Calculated properties

With r2SCAN+rVV10, we obtain for a (210)-oriented rock-salt PbTe surface an E_surf of 0.43 J m⁻².
With hybrid DFT (HSE06), we obtain for Nd4TiSn3O14 [R-3m] (remark: 4f levels left out) a calculated smallest valence-to-conduction band separation at the same k-point of 4.48 eV.
Calculations on NiGe3S8F48 [C2/m] with r2SCAN+rVV10 yield a formation energy from the elements of -2.02 eV per atom.
Calculations on orthorhombic Zr5Bi [Cmmm] with DFT (r2SCAN) yield a modulus of elasticity in shear of 30 GPa and a modulus of elasticity of 83 GPa.
With DFT (r2SCAN), we obtain for a (112)-oriented orthorhombic TiNiSi surface [Pnma] (spin-unpolarized) a WF of 4.49 eV.
Calculations on rhombohedral FeSn(BO3)2 [R-3] with hybrid DFT (HSE06) yield a formation energy from the elements of -2.11 eV per atom.
With DFT (r2SCAN), we obtain for a (110)-oriented monoclinic Zn2Ta2O7 surface [C2/m] (remark: perhaps lowered by a distortion) an E_surf of 0.80 J m⁻².
Calculations on cubic Sr16Ge15TaO48 [Fm-3m] with r2SCANh yield a net spin moment of 0.00 μB/atom.
With DFT (r2SCAN), we obtain for orthorhombic Rh2Ga [Pnma] a B0 of 226 GPa.
With DFT (r2SCAN), we obtain for orthorhombic Ti5Co6Cu [Immm] a modulus of elasticity in shear of 87 GPa and a modulus of elasticity of 221 GPa.
With the study of adsorption in HSE06 (starting from r2SCAN's structures), we obtain for the (010) surface of MgSnAsP [Cc] (slab: large) a CO adsorption energy (HSE06) of -0.54 eV.
Calculations on a (010)-oriented monoclinic Ca4LaO(BO3)3 surface [Cm] with HSE06, as a correction to r2SCAN (remark: a learned potential puts a cut that couldn't be used 0.30 J/m² lower) yield an electron affinity χ calculated with HSE06 of 0.43 eV and a HSE06 ionisation potential (IP) of 6.49 eV.
With DFT (r2SCAN), we obtain for a (001)-oriented tetragonal LaRhGe surface [P4/nmm] an E_surf of 0.42 J m⁻².
Calculations on cubic Pt6CuGa [Fm-3m] with DFT (r2SCAN) yield a formation energy from the elements of -0.28 eV per atom.
Calculations on the (112) surface of Co3Ni8 [C2/m] with DFT (r2SCAN) yield an E_surf of 2.45 J m⁻².
Calculations on a (110)-oriented tetragonal PrFe4B4 surface [P42/n] with RPBE yield a RPBE adsorption energy of H of -0.67 eV.